DFT results

With r2SCAN, we obtain for Hg₂InBi₅ in Cm, no. 8 a computed band-gap energy of 0.00 eV.